Computed values

* TiSi₇C₈ in P3m1: LDA hole mass (harmonic mean over directions) 0.851 m_e
* alpha-Si3N4 in P31c, +3% biaxial strain in the (0001) plane: PBE (remark: doubtful) hole mass (harmonic mean over directions) 1.281 m_e, energy relative to the unstrained cell 27.23 meV/atom
* ScTlSe2 in R-3m, -1.2% uniaxial strain along [0001]: PBEsol (remark: doubtful: the gap is so narrow that the bands may be inverted) hole mass (harmonic mean over directions) 0.205 m_e
* In₅AlP₅As in P3m1, +0.8% uniaxial strain parallel to [1-100]: PBEsol hole mass (harmonic mean over directions) 0.134 m_e, energy relative to the unstrained cell 0.441 meV/atom, uniaxial stress, positive in tension 0.712 GPa
* PbTi₂SnO₆ in P4/mmm: PBEsol hole mass (harmonic mean over directions) 0.386 m_e
* cubic PbTiO3 in Pm-3m: PBEsol hole mass (harmonic mean over directions) 0.414 m_e, shear modulus (Hill average) 98.80 GPa, Young's modulus (Hill average) 252.6 GPa, elastic constant C11 318.2 GPa, elastic constant C12 126.0 GPa [expt.: C11 234 GPa (cubic paraelectric, 783 K); PbTiO3 (P4mm): Young's modulus 81 GPa (298 K)]
* diantimony trioxide (Sb₂O₃) in Fdd2: GLLB-SC hole mass (harmonic mean over directions) 1.110 m_e
* In3ScN4 in Pc, on the lattice of In3AlN4: r2SCAN (remark: doubtful) hole mass (harmonic mean over directions) 0.510 m_e
* lanthanum lutetium oxide (LaLuO₃) in P3m1: AM05 (remark: doubtful) hole mass (harmonic mean over directions) 2.226 m_e
* PbCdS₂ in P3m1, at 2 GPa: PBE (remark: doubtful) hole mass (harmonic mean over directions) 0.756 m_e
* SnSi₃Ge₄ in P-4m2: PBE (remark: doubtful: the gap is so narrow that the bands may be inverted) hole mass (harmonic mean over directions) 0.072 m_e
* Hf₂ZrTiO₈ in Pmm2: r2SCAN hole mass (harmonic mean over directions) 1.627 m_e
* MgZnO₂ in P-3m1, +2.4% uniaxial strain parallel to [11-20]: WC hole mass (harmonic mean over directions) 1.227 m_e
* SnGe2Si3N8 in C2: PBEsol (remark: doubtful) hole mass (harmonic mean over directions) 1.307 m_e
* YSc₂AlN₄ in Cm, under biaxial strain of -1.5% in the (100) plane: r2SCAN hole mass (harmonic mean over directions) 0.557 m_e, energy relative to the unstrained cell 7.610 meV/atom, mean in-plane stress, positive in tension -6.864 GPa
* NiAs-type magnesium telluride, under biaxial strain of +2% in the (10-10) plane: BLYP hole mass (harmonic mean over directions) 0.291 m_e, energy relative to the unstrained cell 5.041 meV/atom, mean in-plane stress, positive in tension 1.420 GPa
* PbCdSSe in R3m, at 2 GPa: LDA (VWN) hole mass (harmonic mean over directions) 0.404 m_e
* Ge₂SeTe, isolated sheet, +2% in-plane uniaxial strain perpendicular to the shortest lattice vector, other dimensions fixed: GLLB-SC hole mass (harmonic mean over directions) 0.216 m_e
* InGaAlP₃ in P3m1: PBEsol hole mass (harmonic mean over directions) 0.314 m_e, shear modulus (Hill average) 40.82 GPa, Young's modulus (Hill average) 104.2 GPa, elastic constant C11 136.2 GPa, elastic constant C12 53.08 GPa
* LiCu7O4 in P2/m: PBEsol hole mass (harmonic mean over directions) 0.441 m_e
* spinel nickel germanate, +1.5% biaxial strain parallel to (001), zero out-of-plane strain: PBEsol hole mass (harmonic mean over directions) 1.634 m_e, largest spin moment on one atom 1.543 μB, energy relative to the unstrained cell 5.859 meV/atom, mean in-plane stress, positive in tension 6.435 GPa [expt.: unstrained Ni2GeO4 (cubic, Fd-3m): ordered moment 2.2 μB (for Ni, 4.2 K)]
* Ca2ScNbO6 in P4/mmm: PBE (remark: doubtful) hole mass (harmonic mean over directions) 1.388 m_e
* Cd2Hg2Cl3I5 in Pmm2, +3% biaxial strain in the (001) plane: rSCAN hole mass (harmonic mean over directions) 0.967 m_e
* SnBi₄Te₇ in P-3m1, under biaxial strain of +1.2% in the (0001) plane: rev-vdW-DF2 (remark: doubtful: the gap is so narrow that the bands may be inverted) hole mass (harmonic mean over directions) 0.078 m_e
* BiSb3S6, sheet: PBE hole mass (harmonic mean over directions) 4.553 m_e
* α-quartz silicon dioxide, under biaxial strain of +1.2% in the (0001) plane: PBEsol (remark: doubtful) hole mass (harmonic mean over directions) 3.356 m_e
* Ga₃Al₂N₅ in R3m: PBEsol hole mass (harmonic mean over directions) 0.545 m_e
* LiBiO₂ in P4mm: vdW-DF2 (remark: doubtful) hole mass (harmonic mean over directions) 0.771 m_e
* BiSbSeTe₂, isolated sheet, +1.5% in-plane uniaxial strain perpendicular to the shortest lattice vector: PW91 hole mass (harmonic mean over directions) 0.578 m_e
* K3Cl2Br in P-3m1, -2% biaxial strain in the (0001) plane: LDA (VWN) hole mass (harmonic mean over directions) 1.381 m_e
* CuAu-ordered GaAlAs₂, under biaxial strain of -1.5% in the (001) plane: rSCAN hole mass (harmonic mean over directions) 0.194 m_e, energy relative to the unstrained cell 4.749 meV/atom, mean in-plane stress, positive in tension -1.982 GPa
* Cd₃ZnS₄ in Cm: optB88-vdW hole mass (harmonic mean over directions) 0.353 m_e